| compound | symmetry | functional | wavelength of the reflectance dip [nm] | reflectance at the dip minimum [%] |
|---|---|---|---|---|
| Sc3Ru3SiSb2 | P-62m, No. 189 | DFT (r2SCAN) | 470 | 46 |